Calculations on the N_i–P_N center in Ga1 N1 (charge 0, Cs symmetry) with HSE06 at r²SCAN's lattice yield a length of the defect's N-P bond of 1.615 angstrom.